DFT results

MS1 gives Nb2MnFe2Al in Cmcm a net magnetization of 0.68 Bohr magnetons per atom.
DFT-PBEsol predicts that the (010) CoZnSn surface in Ama2 (8.1 Å thick film) has a net magnetization of 0.17 Bohr magnetons per atom.
rMS-RPBEl gives MnNiSn in P6_3/mmc a net magnetization of 1.26 Bohr magnetons per atom.
mBEEF gives AgTl2CrCl6 in C2/m a net magnetization of 0.30 Bohr magnetons per atom.
DFT-PBEsol predicts that the (001) surface of Fe5Co6Al in Immm (11.9 Å film) has a net magnetization of 1.88 Bohr magnetons per atom.
DFT-HSE06 predicts that HoPd2Si2 in I4/mmm has a net magnetization of 0.81 Bohr magnetons per atom.
HSEsol predicts that the (100) surface of VGeSb in P4/nmm (5.4 Å film) has a net magnetization of 0.47 Bohr magnetons per atom.
DFT-r2SCAN gives the (100) Zr3Cr2N5 surface in C2/m (17.5 Å thick film) a net magnetization of 0.59 Bohr magnetons per atom.
TASK predicts that Nd2O2S in P-3m1 has a net magnetization of 1.20 Bohr magnetons per atom.
DFT-r2SCAN predicts that the (10-10) Nb2RuCo3 surface in P6_3/mmc (12.4 Å thick film) has a net magnetization of 0.77 Bohr magnetons per atom.
BEEF-vdW gives a (101)-oriented film of GdCo2B2 (about 10 Å thick, with platinum in place of the outermost cobalt) a net magnetization of 1.43 Bohr magnetons per atom.
DFT-HSE06 gives Mn2Zn5 in C2/c (remark: not the ground state) a net magnetization of 1.15 Bohr magnetons per atom.
DFT-HSE06 predicts that the (101) TbTi2Ga4 surface in I4/mmm (4.2 Å thick film) has a net magnetization of 1.21 Bohr magnetons per atom.
DFT-PBEsol predicts that the (101) Cr2Fe5 surface in I4/mmm (8.4 Å thick film) (remark: doubtful) has a net magnetization of 1.54 Bohr magnetons per atom.
DFT-r2SCAN predicts that the (100) surface of Ca4FeO5 in I4/m (3.7 Å film) has a net magnetization of 0.40 Bohr magnetons per atom.
r2SCAN+SOC gives Cr2Pd4AgAu in I4/mmm a net magnetization of 0.93 Bohr magnetons per atom.